| formula | symmetry | method | remark | formation energy from the elements [eV per atom] | experiment |
|---|---|---|---|---|---|
| orthorhombic Sr$_2$PbO$_3$ | Immm, #71 | PBEsol | - | -2.0 | - |
| CoTi3 | P4/mmm | PBEsol | - | -0.2 | - |
| galena (lead sulfide) | Fm$\bar{3}$m, #225 | PET-MAD-S 1.6 (machine-learned potential) | - | -0.7 | formation enthalpy = -98.3 kJ/mol (cubic, 298 K) |
| tetragonal TaRhCo$_2$ | P4/mmm, #123 | MACE-MPA-0 (machine-learned potential) | - | -0.3 | - |
| KNaTe | P4/nmm | LDA | - | -1.0 | - |
| tetragonal RhPtCuAl$_3$ | P4mm, #99 | PBEsol | - | -0.8 | - |
| hexagonal ZrHfC$_2$ | P$\bar{6}$m2, #187 | LDA | doubtful: it includes the strain energy of another functional's geometry | -0.8 | - |
| CsCl-type MgPd | Pm-3m | r²SCAN | - | -0.7 | - |